Computed values

Crystal & Symmetry & System & Functional & Remark & Result \\
\hline
NdFe4Sb12(110) surface & #204 & Sb termination above 2 Sb & r²SCAN & - & work function 4.62 eV \\
4H-BaRuO3 & P63/mmc & neutral Ru vacancy, Ru-rich & r²SCAN & - & ΔEf without atomic relaxation 4.70 eV; change in net magnetic moment 2.1 Bohr magnetons \\
YRuB2(101) surface & #62 & YRu termination above Y & r²SCAN & - & surface energy per unit area 1.78 J/m^2 \\
C4H14Br4N2Pb(001) surface & #2 & 2 H termination above 2 H and N, from the bulk band edges & HSE & - & electron affinity (EA) 2.29 eV \\
MgCd2Se2S & #36 & V_S defect & DD-RSH-CAM & further charges may be stable & transition level (2+/0) above Ev 1.78 eV; transition level (2+/0) below Ec 1.35 eV \\
YSAG (Y3Sc2Al3O12) & - & V_Al[0] defect, Al-rich & r²SCAN & - & energy of formation 12.03 eV \\
SrBe2N2 & #140 & Li_Sr defect & DD-RSH-CAM & further charges may be stable & acceptor level (0/-) above Ev 0.89 eV; acceptor level (0/-) below Ec 2.95 eV \\
Si0.933Nb0.067C & F-43m & random alloy & r²SCAN & - & ⟨dNN(Si–C)⟩ 1.89 Å; ⟨dNN(Nb–C)⟩ 2.08 Å \\
AgZn2AlSe4 & #121 & F_Se defect, growth conditions giving the lowest defect formation energy & r2SCAN with HSE06 band edges & - & defect formation enthalpy with the Fermi energy at midgap 1.84 eV \\
Ni4PdCu3 & #13 & - & r²SCAN & - & volume per atom 11.5 Å3/atom \\
TlCu4Se3 & P4/mmm & (100) surface, ending in half a plane of Cu2Se2 over TlCu2Se & r²SCAN & - & shift of the outer Cu atoms toward the vacuum, relative to the slab midplane -0.42 Å; shift of the outer Se atoms toward the vacuum, relative to the slab midplane 0.17 Å \\
BaPdGe3(100) surface & #107 & BaPdGe3 termination above BaPdGe3 & r²SCAN & - & surface energy per unit area 0.74 J/m^2 \\